Within PBEsol ΔSCF on r2SCAN+rVV10 geometries, a surface As atom (bonded to 3 Ga, and to Mo of the adsorbate; 0.3 Å below the adsorbate-free surface's top heavy atom) beside the adsorbed product of the step MoO2Cl2 → MoO2Cl* + Cl* on clean GaAs(110) (coverage = 0.74/nm2) (remark: its lab check passed, but had no case like this; the product may have lower forms) is found to have a XPS chemical shift of As 3d5/2 from the substrate component of 0.45 eV.